With GGA-PBEsol, we obtain for Ba1 O8 Ti1 V2 (space group P-3m1, no. 164) a lowest optical phonon at the zone centre (negative if imaginary) of 27.01 cm⁻¹, a mean electronic relative permittivity of 4.702, a long-wavelength refractive index (mean over directions) of 2.168 and a birefringence (extraordinary less ordinary index) of -0.163. Calculations on PtIn2 (space group Fm-3m) (+2.25% uniaxial strain along [110], other dimensions held) with HSE06 yield a lowest optical phonon at the zone centre (negative if imaginary) of 123.9 cm⁻¹. With r²SCAN+rVV10, we obtain for zinc tungstate (ZnWO4) (space group I4_1/a, no. 88) a lowest optical phonon at the zone centre (negative if imaginary) of -77.72 cm⁻¹. With r²SCAN, we obtain for BeAg2Br4 (space group I-42m) a lowest optical phonon at the zone centre (negative if imaginary) of 18.37 cm⁻¹, a mean electronic relative permittivity of 3.428, a long-wavelength refractive index (mean over directions) of 1.851 and a birefringence (extraordinary less ordinary index) of -0.001. Calculations on nickel nitride (Ni3N) (space group P6_322, no. 182) with PET-OMat-S (machine-learned potential) yield a lowest optical phonon at the zone centre (negative if imaginary) of 148.7 cm⁻¹. With HSE06, we obtain for Ca1 O6 Sc2 Ti1 (space group R-3, no. 148) a lowest optical phonon at the zone centre (negative if imaginary) of 163.6 cm⁻¹. With SevenNet-0 (machine-learned potential), we obtain for Bi2 Cd1 Hf1 O6 (space group R3, no. 146) a lowest optical phonon at the zone centre (negative if imaginary) of 73.75 cm⁻¹. With GGA-PBEsol, we obtain for Ca2 P2 Sr1 (space group P-3m1, no. 164) a lowest optical phonon at the zone centre (negative if imaginary) of 109.1 cm⁻¹, a mean electronic relative permittivity of 6.934, a mean lattice thermal conductivity at 300 K of 3.829 W/(m K), a lattice thermal conductivity across the c axis at 300 K of 3.966 W/(m K), a lattice thermal conductivity along the c axis at 300 K of 3.555 W/(m K) and a mean lattice thermal conductivity at 300 K with a single isotope of each element of 3.845 W/(m K). With rVV10, we obtain for Hf2 S4 Se4 Ta1 W1 (space group C2/m, no. 12) a lowest optical phonon at the zone centre (negative if imaginary) of 20.55 cm⁻¹. Calculations on platinum monogermanide (PtGe) (space group P2_13, no. 198) with r²SCAN yield a lowest optical phonon at the zone centre (negative if imaginary) of 34.71 cm⁻¹. With PET-OMat-S (machine-learned potential), we obtain for Al4 As1 In1 P4 (space group R3m, no. 160) a lowest optical phonon at the zone centre (negative if imaginary) of 48.95 cm⁻¹. With GGA-PBEsol, we obtain for ScTiO (space group P4/nmm) a lowest optical phonon at the zone centre (negative if imaginary) of 175.6 cm⁻¹. Calculations on Ba2Ag2SeTeCl2 (space group P4mm) with HSE06 yield a lowest optical phonon at the zone centre (negative if imaginary) of 29.28 cm⁻¹. With PET-OMAD-S (machine-learned potential), we obtain for Cu3 In3 Se8 Si1 (space group P-4, no. 81) (on the lattice of Cu3Ga3SiSe8) a lowest optical phonon at the zone centre (negative if imaginary) of 37.52 cm⁻¹. With vdW-DF-cx, we obtain for Au1 Ba3 Ca1 (space group Pm-3m, no. 221) a lowest optical phonon at the zone centre (negative if imaginary) of 33.82 cm⁻¹. With HSE12, we obtain for Au1 La1 O2 S1 (space group P2_1, no. 4) a lowest optical phonon at the zone centre (negative if imaginary) of 52.28 cm⁻¹. With GGA-PBEsol, we obtain for C5 Cr4 (space group I4/m, no. 87) a lowest optical phonon at the zone centre (negative if imaginary) of 46.74 cm⁻¹. With r²SCAN, we obtain for Heusler MnFe2Ge (remark: doubtful) a lowest optical phonon at the zone centre (negative if imaginary) of 172.5 cm⁻¹. With r²SCAN+rVV10, we obtain for Hf3 S2 Se3 Te1 (space group P1, no. 1) a lowest optical phonon at the zone centre (negative if imaginary) of 57.29 cm⁻¹. With r²SCAN+D3(BJ), we obtain for Mg1 O2 Sn1 (space group I4mm, no. 107) (+0.5% biaxial strain in the (100) plane) a lowest optical phonon at the zone centre (negative if imaginary) of 219.6 cm⁻¹. With GGA-PBEsol, we obtain for CoCuAl (space group I4mm) (-1.2% uniaxial strain along [110]) a lowest optical phonon at the zone centre (negative if imaginary) of 207.1 cm⁻¹. With GGA-PBEsol, we obtain for Pd5 Pt1 (space group P4/mmm, no. 123) (on the lattice of Pd5Ni) a lowest optical phonon at the zone centre (negative if imaginary) of 75.40 cm⁻¹. With EAM (force field), we obtain for awaruite (Ni3Fe) (-1% uniaxial strain along [110]) a lowest optical phonon at the zone centre (negative if imaginary) of 207.5 cm⁻¹. Calculations on Cu1 Na1 S1 (space group P4/nmm, no. 129) with PET-OMAD-S (machine-learned potential) yield a lowest optical phonon at the zone centre (negative if imaginary) of 90.67 cm⁻¹.